Calculations on an O atom (bonded to 1 In, 1 Ga and 2 Zn; 3.22 Å from the defect) at an O vacancy (charge +2; the missing O was bonded to 1 In, 1 Ga and 1 Zn; nearest metals In at 2.1 Å, Zn at 2.2 Å, Ga at 2.4 Å, Zn at 2.9 Å and Zn at 3.0 Å) in amorphous InGaZnO4 with DFT-r2SCAN (remark: such values missed their lab check; a learned potential made the glass) yield a quadrupole coupling C_Q of ¹⁷O of 2.68 MHz and a field-gradient asymmetry η of 0.35.